Calculated properties

[r2SCAN+rVV10] BiS2 (100) surface [No. 4], top layer S, then S and BiS: E_surf = 0.56 J/m²
[r²SCAN] Y2In [P63/mmc], (0001) surface, ending in Y over Y2In2: magnetization integrated within the sphere around each topmost Y atom = 0.44 μB
[r²SCAN] PrNi2Ge2 (103) surface [No. 139], top layer Ni, then Ge: E_surf = 1.15 J/m²
[HSE06] h-BN [P63/mmc], interstitial H next to interstitial H: complex binding energy for (H_{i}–H_{i})× formed from H_{i}′ + H_{i}• (energy released on pairing) = 2.90 eV, complex binding energy for (H_{i}–H_{i})′′ formed from H_{i}′ + H_{i}′ (energy released on pairing) = -0.77 eV
[r2SCAN+rVV10] C10H18Cu2N4O10 [P-1], (010) surface, ending in half a plane of H over O, 2 H, half a plane of H and NO: E_surf = 0.28 J/m²
[r2SCAN with HSE06 band edges] Ca2ZnO3 [No. 36], Li_{Ca}, optimal growth conditions for forming the defect (remark: further charges may be stable): defect formation energy E^f for a mid-gap Fermi level = 0.08 eV
[r2SCAN+rVV10] CdNpO2(TeO3)2 [No. 12]: bulk interlayer spacing = 6.04 Å, shortest interlayer contact distance d_min = 2.79 Å
[r²SCAN] AgSnO(AsO4) [No. 15], (110) surface plane, top layer O, then AgOAs, from the bulk band edges: VBM depth below vacuum = 6.94 eV
[r2SCAN with HSE06 band edges] Al2Se3 [No. 9], H_{i}, optimal growth conditions for forming the defect: defect formation energy E^f for a mid-gap Fermi level = 1.56 eV
[r2SCAN+rVV10] orthorhombic PdS2, neutral V_{S}, μ_S at the S-rich limit: E_f = 2.08 eV
[r2SCAN+rVV10] K4HgAs2 (10-14) surface [No. 166], top layer K, then As, from the bulk band edges: CBM depth below vacuum = 1.73 eV
[RPA+ on HSE06's orbitals] wurtzite AlN, diffusion of interstitial Br, 1+ charge state (remark: In r2SCAN another form that isn't compact lies up to 0.2 eV below the one that the barrier counts from; this method missed its lab check): energy barrier for migration in three dimensions = 1.65 eV